Calculated properties

Within GGA-PBEsol, the strontium tin titanium oxide Sr2SnTiO6 (No. 123) is found to have an E_form of -2.8 eV/atom. Au2InSb (P4/mmm) was studied in r2SCAN meta-GGA (remark: doubtful: it includes the strain energy of another functional's geometry), where its E_form equals 0.1 eV/atom. Al4AsN3 (No. 215) was studied in r2SCAN meta-GGA, where its E_form equals -1.0 eV/atom. Within DFT-LDA, HgZn2Sn (F-43m) is found to have an E_form of 0.3 eV/atom. Within r2SCAN meta-GGA, the tin zinc oxide SnZnO2 (No. 187) is found to have an E_form of -0.9 eV/atom. Within PET-OMAD-S (machine-learned potential), ScBa2SbS6 (No. 225) is found to have an E_form of -1.3 eV/atom. K2PbGeO4 (C2) was studied in DFT-LDA, where its E_form equals -1.9 eV/atom. Within GGA-PBE, TaNbBi2 (Cm) is found to have an E_form of 0.5 eV/atom. NaLiAu2Te2 (P-3m1) was studied in PET-OMat-S (machine-learned potential), where its E_form equals -0.5 eV/atom. Within GGA-PBE, CSi7 (No. 215) is found to have an E_form of 0.2 eV/atom. Within DFT-LDA, BaSrGa4Te8 (C2) (remark: doubtful: it includes the strain energy of another functional's geometry) is found to have an E_form of -0.7 eV/atom. V2Nb2GeSi (No. 99) was studied in r2SCAN meta-GGA, where its E_form equals -0.6 eV/atom. Within GGA-PBE, InGaPBi (P3m1) is found to have an E_form of 0.0 eV/atom. Within GGA-PBE, the yttrium lead zirconium oxide Y2PbZrO6 (No. 155) (remark: doubtful: it includes the strain energy of another functional's geometry) is found to have an E_form of -2.7 eV/atom. Within WC, GeTiO3 (No. 221) is found to have an E_form of -2.1 eV/atom. Within GGA-PBEsol, TaIr6GeSi (No. 174) is found to have an E_form of -0.2 eV/atom. Within SevenNet-l3i5 (machine-learned potential), the europium gallium oxide EuGaO3 (No. 12) is found to have an E_form of -2.3 eV/atom. zincblende SnGe was studied in AM05, where its E_form equals 0.0 eV/atom. Within GGA-PBEsol, Na2TaNbO6 (P4/mmm) is found to have an E_form of -2.6 eV/atom. In experiments on CuBiTe2 (phase not stated), the formation enthalpy is -61.3 kJ/mol (298 K, EMF). Within GGA-PBEsol, the copper bismuth telluride CuBiTe2 (No. 160) is found to have an E_form of 0.1 eV/atom. Sr2ZrTiO6 (Amm2) was studied in DFT-LDA (remark: doubtful: it includes the strain energy of another functional's geometry), where its E_form equals -3.7 eV/atom. the tantalum tungsten vanadium phosphide TaWVP3 (No. 8) was studied in vdW-DF-cx, where its E_form equals -0.8 eV/atom. Within GGA-PBE, the Mo-W compound MoW (No. 156) (remark: doubtful: it includes the strain energy of another functional's geometry) is found to have an E_form of 0.4 eV/atom. Within DFT-LDA, SnGeS3Se (No. 156) (remark: doubtful: it includes the strain energy of another functional's geometry) is found to have an E_form of -0.4 eV/atom. Ag5CuSb2 (Pm) was studied in PET-MAD-S 1.6 (machine-learned potential), where its E_form equals 0.1 eV/atom. Within AM05, NiPtGeSi (Pm) (remark: doubtful: it includes the strain energy of another functional's geometry) is found to have an E_form of -0.5 eV/atom. Chevrel phase FeMo6Se8 was studied in GGA-PBE, where its E_form equals -0.4 eV/atom. Within GGA-PBE, SnCd2Se2Te (No. 139) (remark: doubtful: it includes the strain energy of another functional's geometry) is found to have an E_form of -0.3 eV/atom. the Pt-Ag-Cu compound Pt2AgCu (No. 225) was studied in PET-OMat-S (machine-learned potential), where its E_form equals 0.1 eV/atom. Within PET-OMat-S (machine-learned potential), the nickel zinc nitride Ni3ZnN (No. 221) is found to have an E_form of -0.2 eV/atom. Within GGA-PBEsol, the hafnium zirconium oxide HfZrO4 (No. 166) is found to have an E_form of -3.5 eV/atom. When CoSb2 (P21/c) is measured, the formation enthalpy is -54 kJ/mol (298 K). Within MACE-MPA-0 (machine-learned potential), CoSb2 (Pa-3) is found to have an E_form of -0.1 eV/atom.